Computed values

* Ga3In9Se9Te2S (#157): PBE+D3(BJ) (remark: doubtful: the gap is so narrow that the bands may be inverted) hole conductivity effective mass (directional harmonic mean) 0.111 m₀
* NbTaY2O8 (#71): DFT-LDA hole conductivity effective mass (directional harmonic mean) 2.315 m₀